DFT results

formula	theory	remark	surface migration energy by the hopping mechanism, easiest direction [eV]
one Co atom coadsorbed with 0.25 monolayer of S on Cu(100)	RPBE	not checked against measurements; the added element's arrangement is assumed	1.012